Calculated properties

| compound | symmetry | method | result |
|---|---|---|---|
| Sc$_2$Co$_2$Al | #71 | HSE06 | density of states within about 0.2 eV of the Fermi level 0.373 states/eV per atom; shear modulus (Hill average) 36.27 GPa; Young's modulus (Hill average) 99.28 GPa; Poisson's ratio (Hill average) 0.368; longitudinal speed of sound in a polycrystal 5.889 km/s; transverse speed of sound in a polycrystal 2.687 km/s |
| AuMg3Zn2 | Amm2 | HSEsol | computed band gap 0.00 eV |